Computed values

Q: What does ωB97X-D3(BJ) (ωB97X-V for some structures) give for the gas-phase oxidative addition Ru(PhEt) + H2S → RuH(PhEt)(SH) (PhEt: ethylbenzene)?
A: The activation entropy ΔS‡ at 298 K and 1 bar (triplet pathway, relative to isolated reactants) is -143.0 J/(mol K) and the zero-point correction to the triplet barrier height measured from the separated reactants is 5.4 kJ mol⁻¹.

Task: estimate the ωB97X-D3(BJ) result for the gas-phase protolysis NbH3Cp2 + HCOOH → NbH2(HCOO)Cp2 + H2.
Answer: entropy of activation at 298 K and 1 bar (singlet pathway, from separated reactants) -157.2 J/(mol K) and ZPE(TS) − ΣZPE(isolated reactants) for the singlet path -8.2 kJ mol⁻¹

Task: estimate the ωB97X-D3(BJ) result for the gas-phase protolysis SnCl3I + HI → SnCl2I2 + HCl.
Answer: entropy of activation at 298 K and 1 bar (singlet pathway, from separated reactants) -140.7 J/(mol K) and ZPE(TS) − ΣZPE(isolated reactants) for the singlet path -2.6 kJ mol⁻¹

Task: estimate the ωB97X-D3(BJ) result for the gas-phase formation of NbHBr4 and SiHBrCl2 from NbBr5 and SiH2Cl2 via ligand exchange.
Answer: entropy of activation at 298 K and 1 bar (singlet pathway, from separated reactants) -181.0 J/(mol K) and ZPE(TS) − ΣZPE(isolated reactants) for the singlet path 3.0 kJ mol⁻¹

Task: estimate the ωB97X-D3(BJ) result for the gas-phase protolysis GeHI3 + HI → GeI4 + H2.
Answer: entropy of activation at 298 K and 1 bar (singlet pathway, from separated reactants) -139.4 J/(mol K) and ZPE(TS) − ΣZPE(isolated reactants) for the singlet path -0.9 kJ mol⁻¹

Task: estimate the ωB97X-D3(BJ) result for the gas-phase ligand exchange Cu(P(CH3)3)(acac) + SiH2Cl2 → Cu(P(CH3)3)Cl + SiH2ClOC(CH3)(CHC(CH3)(O)) (acac: acetylacetonate).
Answer: entropy of activation at 298 K and 1 bar (singlet pathway, from separated reactants) -202.2 J/(mol K) and ZPE(TS) − ΣZPE(isolated reactants) for the singlet path 6.2 kJ mol⁻¹

Task: estimate the ωB97X-D3(BJ) result for the gas-phase silylation MoH2(EtCp)2 + SiH4 → MoH2(EtCp)(SiH3) + EtCpH (EtCpH: 1-ethylcyclopentadiene).
Answer: entropy of activation at 298 K and 1 bar (singlet pathway, from separated reactants) -146.3 J/(mol K) and ZPE(TS) − ΣZPE(isolated reactants) for the singlet path 1.5 kJ mol⁻¹

Q: What does ωB97X-D3(BJ) give for the gas-phase protolysis SiF2(OH)2 + H2O → SiF(OH)3 + HF?
A: The entropy of activation at 298 K and 1 bar (singlet pathway, from separated reactants) is -175.3 J/(mol K) and the ZPE(TS) − ΣZPE(isolated reactants) for the singlet path is 7.7 kJ mol⁻¹.

Q: What does PBE0-D3(BJ) give for the gas-phase reaction Sr(OEt)2 → Sr(OH)(OEt) + C2H4 (remark: not checked against measurements)?
A: The Δ‡S (one step, 298 K, 1 bar) is 1 J/(mol K).

Task: estimate the ωB97X-D3(BJ) result for the gas-phase reaction MoO(CH3O)Cl3 + CH3OH → MoO(CH3O)2Cl2 + HCl.
Answer: entropy of activation at 298 K and 1 bar (singlet pathway, from separated reactants) -170.6 J/(mol K) and ZPE(TS) − ΣZPE(isolated reactants) for the singlet path -8.4 kJ mol⁻¹

Q: What does ωB97X-D3(BJ) give for the gas-phase protolysis MoO2(NH2)Br + NH3 → MoO2(NH2)2 + HBr?
A: The entropy of activation at 298 K and 1 bar (singlet pathway, from separated reactants) is -146.1 J/(mol K) and the ZPE(TS) − ΣZPE(isolated reactants) for the singlet path is -7.2 kJ mol⁻¹.

Task: estimate the ωB97X-D3(BJ) result for SnCl2 + SiHCl3 → Sn(SiCl3)Cl + HCl (silylation, gas phase).
Answer: entropy of activation at 298 K and 1 bar (singlet pathway, from separated reactants) -156.8 J/(mol K) and ZPE(TS) − ΣZPE(isolated reactants) for the singlet path -7.7 kJ mol⁻¹

Task: estimate the ωB97X-D3(BJ) result for the oxidative addition of CH3CH2I to Ir(acac)(cod) in the gas phase, giving Ir(C2H5)(acac)(cod)I (acac: acetylacetonate, cod: 1,5-cyclooctadiene).
Answer: entropy of activation at 298 K and 1 bar (singlet pathway, from separated reactants) -183.8 J/(mol K) and ZPE(TS) − ΣZPE(isolated reactants) for the singlet path 0.0 kJ mol⁻¹

Q: What does ωB97X-D3(BJ) give for the gas-phase protolysis MoHCp(CO)3 + HCl → MoCpCl(CO)3 + H2?
A: The entropy of activation at 298 K and 1 bar (singlet pathway, from separated reactants) is -130.8 J/(mol K) and the ZPE(TS) − ΣZPE(isolated reactants) for the singlet path is 2.1 kJ mol⁻¹.

Q: What does ωB97X-D3(BJ) give for the gas-phase ligand exchange Rh(hfac)(CO)2 + Zn(C2H5)2 → Rh(C2H5)(CO)2 + Zn(C2H5)(hfac) (hfac: hexafluoroacetylacetonate)?
A: The entropy of activation at 298 K and 1 bar (singlet pathway, from separated reactants) is -195.3 J/(mol K) and the ZPE(TS) − ΣZPE(isolated reactants) for the singlet path is 1.7 kJ mol⁻¹.

Q: What does ωB97X-D3(BJ) give for the gas-phase activation of HF by Rh(acac)(CO) to give the oxidative-addition product RhH(acac)F(CO) (acac: acetylacetonate)?
A: The entropy of activation at 298 K and 1 bar (singlet pathway, from separated reactants) is -141.1 J/(mol K) and the ZPE(TS) − ΣZPE(isolated reactants) for the singlet path is -1.3 kJ mol⁻¹.

Q: What does ωB97X-D3(BJ) give for the gas-phase formation of HfHI3 and SiHCl2I from HfI4 and SiH2Cl2 via ligand exchange?
A: The entropy of activation at 298 K and 1 bar (singlet pathway, from separated reactants) is -174.1 J/(mol K) and the ZPE(TS) − ΣZPE(isolated reactants) for the singlet path is 3.2 kJ mol⁻¹.

Q: What does ωB97X-D3(BJ) give for the gas-phase formation of SiHClI2 and AlH(CH3)2 from SiH2I2 and Al(CH3)2Cl via ligand exchange?
A: The entropy of activation at 298 K and 1 bar (singlet pathway, from separated reactants) is -182.2 J/(mol K) and the ZPE(TS) − ΣZPE(isolated reactants) for the singlet path is 5.5 kJ mol⁻¹.

Q: What does ωB97X-D3(BJ) give for the gas-phase protolysis Ni(CH2CHCH2)Cp + PH3 → Ni(PH2)Cp + CH3CHCH2?
A: The activation entropy ΔS‡ at 298 K and 1 bar (triplet pathway, relative to isolated reactants) is -123.9 J/(mol K) and the zero-point correction to the triplet barrier height measured from the separated reactants is -6.7 kJ mol⁻¹.

Q: What does ωB97X-D3(BJ) give for the gas-phase protolysis Si(CH3)3(N(CH3)2) + HBr → SiBr(CH3)2(N(CH3)2) + CH4?
A: The entropy of activation at 298 K and 1 bar (singlet pathway, from separated reactants) is -159.0 J/(mol K) and the ZPE(TS) − ΣZPE(isolated reactants) for the singlet path is 8.6 kJ mol⁻¹.

Task: estimate the ωB97X-D3(BJ) result for the gas-phase silylation CuI + SiH2Cl2 → Cu(SiHCl2) + HI.
Answer: entropy of activation at 298 K and 1 bar (singlet pathway, from separated reactants) -127.2 J/(mol K) and ZPE(TS) − ΣZPE(isolated reactants) for the singlet path -7.3 kJ mol⁻¹

Task: estimate the ωB97X-D3(BJ) result for the gas-phase oxidative addition Mo(EtCp)2 + CH3OH → MoH(CH3O)(EtCp)2.
Answer: activation entropy ΔS‡ at 298 K and 1 bar (triplet pathway, relative to isolated reactants) -173.0 J/(mol K) and zero-point correction to the triplet barrier height measured from the separated reactants -5.8 kJ mol⁻¹